MgAl (P2/m, No. 10), -0.5% uniaxial strain along [001]
functional: DFT-LDA
remark: doubtful
density of states within about 0.2 eV of the Fermi level: 0.444 states/eV per atom

ScGe₂SbTe₅ (P3m1, No. 156), at 2 GPa
functional: HSE
remark: doubtful: the step to a band edge, which was taken from another method's bands, may not hold here
calculated smallest direct gap: 0.503 eV